DFT results

monoclinic NiPd2Sb4 in Cm | SevenNet-0 (machine-learned potential) | enthalpy of formation: -0.33 eV per atom